Calculated properties

CsCl-type IrY was studied in RPBE, where its Ir spin moment equals 0.00 μB.